First-principles data

Within HSE06, FeSrO6I [P312, no. 149] (remark: not the ground state; doubtful: two programs disagree under PBEsol) is found to have a magnetic moment of 0.6 μB/atom.

Within TM, the (100) face of ZnSr2NAs [P2_1/m, no. 11] (film thickness 19.5 Å) is found to have an electron affinity of 1.6 eV.

CaAuAs [P63mc] was studied in PET-OMAD-S (machine-learned potential) (remark: without LO-TO splitting), where its highest zone-center phonon equals 221 cm-1.

Tungsten on the silicon site (W_Si) in D88 Ti5Si3 (sublattice concentration 1/12) was studied in PBEsol, where its substitution energy equals 3.4 eV.

Sr2Ir3Rh [R-3m] was studied in PET-MAD-S 1.6 (machine-learned potential), where its volume equals 19 Å³/atom.

The (110) face of GaAgPtMg [F-43m, no. 216] (film thickness 6.7 Å) was studied in r2SCAN (remark: doubtful), where its density of states within about 0.2 eV of the Fermi level equals 0.324 states/eV per atom.

The (100) face of Pt2FeV [Pmmn, no. 59] (film thickness 6.4 Å) was studied in MVS (remark: doubtful), where its magnetic moment equals 0.4 μB/atom.

Within HSE06, Ge3Si [P2_1/m, no. 11] is found to have a calculated smallest direct gap of 0.758 eV.

Sulfur on the chlorine site (S_Cl) in a sheet of ZnCaAsCl (sublattice concentration 1/8) was studied in HSE06 (remark: doubtful: it includes the strain energy of another functional's geometry), where its substitution energy equals 2.4 eV.

Within r2SCAN, the (10-10) face of GaMg2 [P-62m, no. 189] (film thickness 18.7 Å) is found to have a mean distance to the nearest neighbour of 2.888 Å, a distance between the film's outermost nuclei of 17.18 Å and a shortest distance between two atoms of 2.784 Å.

Within PBEsol, the (100) face of stannite CdAg2GeSe4 (film thickness 11.7 Å) is found to have a surface energy of 0.5 J/m2.

The (101) face of Al3Fe4 [I4/mmm, no. 139] (film thickness 8.7 Å) was studied in rev-vdW-DF2, where its magnetic moment equals 1.3 μB/atom.

Within SevenNet-0 (machine-learned potential), hafnium on the lanthanum site (Hf_La) in La2RbCsO4 [P-6m2, no. 187] (sublattice concentration 1/8) is found to have a substitution energy of -0.4 eV.

The (010) face of WScN3 [P2_1/m, no. 11] (film thickness 6.9 Å) was studied in optB88-vdW (remark: doubtful: it includes the strain energy of another functional's geometry), where its surface energy equals 1.5 J/m2.

Within PBEsol, Ti5ZrHf2N8 [R3m, no. 160] is found to have a lattice constant a of 3.066 Å and a lattice constant c of 59.86 Å.

Within r2SCAN+D4, the (100) face of layered antiperovskite Na4OI2 (film thickness 6.9 Å) is found to have an electron affinity of 2.0 eV.

Within r2SCAN, a neutral vacant rhodium site (Va_Rh) in RhMoZr2 [P4/mmm, no. 123] (32-atom supercell) is found to have a density of states within about 0.4 eV of the Fermi level of 0.813 states/eV per atom.

NiMoTiHf [P4mm, no. 99] was studied in HSE06, where its density of states within about 0.2 eV of the Fermi level equals 0.624 states/eV per atom and its mean Fermi velocity equals 4.528 10⁵ m/s.

The (100) face of MoV2B4 [Immm, no. 71] (film thickness 6.0 Å) was studied in r2SCAN+SOC, where its work function equals 4.7 eV.

Within PET-OMAD-S (machine-learned potential), palladium on the ruthenium site (Pd_Ru) in RuYSi [P4/nmm, no. 129] (sublattice concentration 1/8) is found to have a substitution energy of -0.2 eV.

A neutral vacant tellurium site (Va_Te) (site 2 of 7) in Zr3HfSeTe7 [Pm, no. 6] (24-atom supercell) was studied in HSE06+D3(BJ), where its density of states within about 0.4 eV of the Fermi level equals 0.221 states/eV per atom.

Within B3LYP, a neutral vacant sulfur site (Va_S) (site 2 of 2) in Cd6S2SeTe3 [P3m1, no. 156] (36-atom supercell) is found to have a calculated widest gap near the Fermi level of 1.196 eV and a calculated gap between filled and empty levels of 1.196 eV.

Within HSE06, a neutral vacant zirconium site (Va_Zr) in Pd9Zr2Ca [P4/mmm, no. 123] (24-atom supercell, elemental reference states) (remark: doubtful: it includes the strain energy of another functional's geometry) is found to have a formation energy of 5.5 eV.

RuCa3NaO6 [R-3c, no. 167] was studied in PBEsol (remark: not the ground state), where its largest spin moment on one atom equals 1.609 μB.